crystal & system & method & bond length d(Zn-Cl) [angstrom] & shortest Zn–O bond length to the surface [angstrom] & longest Zn–O(surf) bond length [angstrom] & vertical offset Δz from the highest non-H atom of the pre-adsorption surface [angstrom] \\
\hline
α-cristobalite SiO2(101) with 4.9 single silanols per nm² & Zn atom (bonded to 2 Cl, and to 2 O of the surface) of intact adsorbed ZnCl2, coverage 0.61 per nm² & r2SCAN+rVV10 & 2.16 & 2.12 & 2.15 & 1.1 \\